DFT results

conversion of adsorbed CH3C(O)NCH and adsorbed oxygen into adsorbed CH3C(O)NC and adsorbed OH on Ru(0001); harmonic transition-state theory on RPBE//rev-vdW-DF2; log10 of the forward rate constant in s⁻¹ (200 °C, per site at unit coverages): -2.2; log10 of the forward rate constant in s⁻¹ (300 °C, per site at unit coverages): 0.7; log10 of the forward rate constant in s⁻¹ (400 °C, per site at unit coverages): 2.7; log10 of the backward rate constant in s⁻¹ (300 °C, per site at unit coverages): 1.6